Formula & Case & Theory & Remark & Nearest Al neighbor distance of the Mn solute [angstrom] & Nearest Sc neighbor distance of the Mn solute [angstrom] & Hirshfeld magnetic moment of the manganese solute [μ_B] & Mn solute Voronoi volume [Å^3] \\
\hline
Mn substituting for Al at the coincidence interface of Al3Sc(111) with Ti-terminated TiN(111) & most stable site, one solute atom per 0.87 nm², matched at 1:4 surface cells, rotated by 0°, TiN strained by -3.4% and -3.4% & r²SCAN & an idealized interface, with no sites tried inside the TiN & 2.81 & 2.83 & 3.82 & 16.9 \\